Calculated properties

According to r2SCAN meta-GGA, the Au2CaBaAs2 (11-20) surface in P-3m1 (11.1 Å thick) (remark: doubtful: it includes the strain energy of another functional's geometry) has a surface energy of 0.80 J/m2.
At the EAM (force field) level, the MoW5Ta6 (010) surface in Immm (6.8 Å thick) shows a surface energy of 2.25 J/m2.
At the MACE-MPA-0 (machine-learned potential) level, the (010) surface of Zr3MoRu2Si3 in Amm2 (11.8 Å film) shows a surface energy of 2.32 J/m2.
According to DFT (PBEsol), the AuSrBa4 (010) surface in P21/m (4.2 Å thick) has a surface energy of 0.40 J/m2.